the gas-phase reaction SiMe3I → SiMe3 + I was studied in a collision-limit estimate on r²SCAN-D4//PBE0-D3(BJ) (remark: not checked against measurements), where its log10 k_∞ (s⁻¹), upper bound, 200 °C equals -19.2, its log10 k_∞ (s⁻¹), upper bound, 300 °C equals -12.9 and its log10 k_∞ (s⁻¹), upper bound, 400 °C equals -8.5. A B vacancy (VB) in h-boron nitride (at the measured lattice, charge -1, spin 1, about D3h symmetry, nucleus: B with 3 N at 1.40 to 1.47 Å, 1.4 Å from the atom with the most spin, mean of 6 alike) was studied in HSE06, where its boron-11 quadrupole coupling constant (QCC) equals 3.52 MHz, its η_Q equals 0.28, its atomic spin population (Voronoi partitioning) equals 0.005 electrons and its spin-up minus spin-down p occupation in the atom's PAW sphere equals -0.002 electrons. the reaction CH2C(O)CHCO* → CH2C(CH)O* + CO* on Rh(111) was studied in harmonic transition-state theory on r²SCAN+rVV10//rev-vdW-DF2 (remark: the same calculation in rev-vdW-DF2 missed its lab check on barriers; the slab's lower magnetic state isn't used), where its lg(k_fwd/s⁻¹) at 200 °C equals 4.4, its lg(k_fwd/s⁻¹) at 300 °C equals 6.1, its lg(k_fwd/s⁻¹) at 400 °C equals 7.3 and its log10 of the reverse rate constant in s⁻¹ at 300 °C, per site at unit coverages equals 2.1. An O atom (bonded to 2 Ga and 2 Zn; 3.33 Å from the defect) at interstitial H (charge +1; as a hydroxyl; nearest metals Ga at 2.4 Å, Zn at 2.7 Å, Zn at 2.9 Å, Zn at 2.9 Å and Ga at 3.1 Å) in low-density non-crystalline InGaZnO4 (mass density 5.24 g/cm³) was studied in r2SCAN (remark: not checked against measurements; a learned potential made the glass; without the cell's charged background, about 0.2 eV higher per unit of positive charge; with the core hole its sign may differ), where its ΔE_B(O 1s, initial state) with respect to the pristine-film O average equals 0.75 eV and its initial-state O 1s core-level binding energy shift relative to the same atom in the defect-free structure equals 0.08 eV. gaseous CH2CHCHCCH2 was studied in PBE0-D3(BJ), where its permanent electric dipole moment equals 0.25 D, its HOMO energy level equals -6.70 eV, its calculated HOMO-LUMO gap (E_LUMO − E_HOMO) equals 5.96 eV, its vibrational energy at 0 K equals 234.8 kJ/mol and its standard entropy S° at 298 K equals 307 J/(mol K). Within optB88-vdW//rev-vdW-DF2, deposition of solid Mo from gaseous Mo(PF3)6 and H2O by Mo(PF3)6 + 18 H2O → Mo + 9 O2 + 6 PH3 + 18 HF, with all other species gaseous (remark: this method missed its lab check, putting depositions too far uphill) is found to have a reaction energy without zero-point or thermal corrections of 55.33 eV, a reaction Gibbs energy at 200 °C with all gaseous species at partial pressures of 1 bar of 43.10 eV, a reaction Gibbs energy at 300 °C with all gaseous species at partial pressures of 1 bar of 41.03 eV and a reaction Gibbs energy at 400 °C with all gaseous species at partial pressures of 1 bar of 38.95 eV. a 180° domain wall of (010) orientation in ZrO2 in its polar orthorhombic Pca2_1 structure (tetragonal motif and polar-layer registry both preserved, strains ε_aa = 0% and ε_bb = +3% transverse to the polarization) was studied in r²SCAN+rVV10 (remark: not checked against measurements), where its domain wall energy per unit area equals 258 mJ/m², its barrier for the whole wall to move one step, with oxygen staying in its cation tetrahedron equals 21.1 mJ/m², its field needed for barrier-free propagation of the wall as a whole at T = 0 K (oxygen stays in the same cation tetrahedron) equals 1.7 MV/cm, its polarization change across the domain wall, O staying in its cation tetrahedron equals 97.5 μC cm⁻² and its interfacial expansion normal to the DW equals 5 pm. gaseous CH2(SiMe3)2 (name: bis(trimethylsilyl)methane) was studied in ωB97M-V//ωB97X-D3(BJ), where its vertical ionization energy equals 9.63 eV and its adiabatic ionisation energy equals 8.73 eV.